| formula | case | theory | remark | harmonic wavenumber (intensity-weighted mean) [cm-1] |
|---|---|---|---|---|
| dimerized Si(100) slab (2×1 reconstruction, one terminal H per dimer atom) | band of the bend of CH bonded to two C and Ru (mixed with the C-C stretch of CH bonded to two C and Ru; the 3rd highest in wavenumber of 6 such; 2 modes per cell) at the reacting site after the step Si-H* + RuCp2 → Si-Ru(C5H5)* + CpH, 1.2 nm² supercell | r²SCAN+rVV10 | the product may have lower forms | 1067 |